Mo2H (space group I41/amd), in the unit cell of V2H by PBEsol → mean density of states in a window of roughly ±0.4 eV centred on E_F 0.658 states/eV per atom
GaIn2NSb2 (space group P-4m2) by r2SCAN → frequency of the lowest Γ-point optical mode (negative values denote imaginary frequencies) 27.58 1/cm
ScNa2F5 (space group Immm), at 6 GPa by HSE06 → volume 13.2 Å3/atom
Fe2Sb2O7 (space group C2/m) by PBEsol (remark: not the ground state; without LO-TO splitting) → highest phonon wavenumber at q = 0 (without LO–TO splitting) 803 1/cm
Ca6SSe5 (space group C2/m) by PET-OMat-S+D3(BJ) (machine-learned potential) → Hill shear modulus 36.53 GPa, Hill Young's modulus E_H 89.99 GPa, highest Γ-point phonon frequency of the simulation cell 263.3 1/cm, ν_H 0.232, aggregate compressional wave velocity V_P 5.306 km s⁻¹, transverse elastic wave velocity in the polycrystal 3.136 km s⁻¹
In3GaSb3As (space group Pmm2) by PBEsol → enthalpy of formation -0.09 eV/atom
Ca3SeC3 (space group P-6m2), -0.75% uniaxial strain along [0001] by r2SCAN (remark: without LO-TO splitting) → highest phonon wavenumber at q = 0 (without LO–TO splitting) 1738 1/cm
Ag2ZnSc (space group P4mm) by PBEsol → computed E_g 0.00 eV
CuAuTiMg (space group F-43m) by PBEsol+DMFT → computed E_g 0.00 eV
AuNbTi2 (space group P4/mmm) by r2SCAN → mass density 9.422 g/cm³, average nearest-neighbor distance ⟨d_NN⟩ 2.792 Å, length of lattice vector a 3.270 Å, c lattice constant 6.356 Å, average distance from the Ti site to its 14 nearest neighbors 2.992 Å
NbWMo (space group P3m1) by RPA@r²SCAN → enthalpy of formation -0.07 eV/atom
Hf2Ge (space group I4/mcm), uniaxial [110] strain of -0.5% by HSE06 → frequency of the lowest Γ-point optical mode (negative values denote imaginary frequencies) 80.82 1/cm